Computed values

Within r²SCAN, the (001) facet of Co₅Ga₆ (space group Immm) (18.0 Å film) is found to have a surface formation energy of 1.56 J/m2. MgZnIn (space group P-6m2) was studied in PBEsol, where its bulk modulus equals 51 GPa. Ba₈Cu₃Au₃Zn₂ (space group Fmm2) was studied in TM, where its D(E) averaged from about 0.4 eV below to about 0.4 eV above EF equals 0.792 states/eV per atom. Se substituting for O (next to 2 Sb and 1 Sc) in ScSbO4 (space group C2/c) (1 in 16) was studied in MACE-MPA-0 (machine-learned potential), where its substitution energy equals 4.67 eV. Within HISS, the (001) facet of BaCu₂HfSe₄ (space group I222) (4.2 Å film) is found to have a theoretical Eg^dir of 3.662 eV. Within LDA, a neutral Ge-on-Au antisite defect (GeAu) (next to 10 Au and 2 Ge) in Au₈Ge (space group I4/mmm) (27-atom cell) is found to have a D(E) averaged from about 0.4 eV below to about 0.4 eV above EF of 0.333 states/eV per atom. Within PBEsol, a Ni atom occupying a Zn lattice site (NiZn) (site 4 of 4) in Ir₃Zn₇ (space group P-1) (1 in 21) is found to have a substitution energy of -0.05 eV. LiTiFePt (space group F-43m) was studied in r²SCAN (remark: doubtful), where its D(E) averaged from about 0.4 eV below to about 0.4 eV above EF equals 0.886 states/eV per atom, its spin polarization near the Fermi level equals -57.83 % and its maximum site-projected spin moment equals 2.286 Bohr magnetons. Within HISS, C substituting for N (site 4 of 8) in NbMo3N4 (space group P3m1) (12.5% C) is found to have a D(E) averaged from about 0.4 eV below to about 0.4 eV above EF of 0.280 states/eV per atom. Within HISS, KAs₂ (space group C2/m) is found to have a theoretical Eg^dir of 1.447 eV. A neutral Sr interstitial in SrCa2YPd (space group P4/mmm) (30-atom cell, from the pure elements) was studied in r2SCAN+SOC (remark: doubtful: it includes the strain energy of another functional's geometry), where its defect formation enthalpy ΔHf equals 0.71 eV. A Pb atom occupying a Ga lattice site (PbGa) (10-fold site) in ScPdGa₄ (space group P2₁/m) (1 in 16) was studied in PET-OMAD-S (machine-learned potential), where its substitution energy equals 0.82 eV. Within r2SCAN+SOC, the (100) facet of BaCu₂P₂ (space group I4/mmm) (7.9 Å film) (remark: doubtful: it includes the strain energy of another functional's geometry) is found to have a surface formation energy of 0.79 J/m2. A two-dimensional (2D) nanosheet of AgAuCl₄ (space group C2/c) (2 layers) was studied in HISS+SOC, where its theoretical band-gap energy equals 2.97 eV. A Se atom occupying a S lattice site (SeS) in Y₃InS (space group Cmcm) (1 in 6) was studied in MS1 (remark: doubtful: it includes the strain energy of another functional's geometry), where its substitution energy equals 0.73 eV. The (110) facet of YbHg (space group Pm-3m) (7.8 Å film) was studied in r²SCAN, where its theoretical band-gap energy equals 0.00 eV. Within rev-vdW-DF2, Ag2Ga2SSe3 (space group C2) (remark: doubtful: it includes the strain energy of another functional's geometry) is found to have an E_form of -0.46 eV per atom. Within rVV10, a two-dimensional (2D) nanosheet of FeCuO (space group P4/nmm) (1 layer) (remark: not the ground state) is found to have a work function Φ of 4.84 eV. RbAlS₂ (space group Ama2) was studied in HSE12+SOC, where its theoretical Eg^dir equals 4.671 eV. Within r²SCAN, Ga₈P₂As₃Sb₃ (space group P3m1) is found to have a lattice constant a of 4.082 Å and a cell parameter along the c axis of 26.96 Å. Within LDA, the (11-20) facet of LaNiGe (space group P6₃/mmc) (8.2 Å film) is found to have a work function Φ of 3.84 eV. A neutral La monovacancy (VLa) in LaY₂AlC (space group P4/mmm) (40-atom cell, from the pure elements) was studied in r2SCAN+SOC, where its defect formation enthalpy ΔHf equals 3.60 eV. Cr₈Ru (space group I4/mmm) was studied in PBEsol, where its D(E) averaged from about 0.2 eV below to about 0.2 eV above EF equals 0.972 states/eV per atom, its VRH shear modulus G equals 124.2 GPa, its Young's modulus E in the Hill approximation equals 325.7 GPa, its second-order elastic constant C11 equals 490.9 GPa, its second-order elastic constant C12 equals 193.2 GPa and its second-order elastic constant C13 equals 176.2 GPa. Within PBEsol, a B atom occupying a Si lattice site (BSi) in langasite-type Sr₃Fe₃Si₂NbO₁₄ (1 in 6) (remark: not the ground state) is found to have a net spin magnetisation per cell of 44 Bohr magnetons and a maximum site-projected spin moment of 3.673 Bohr magnetons.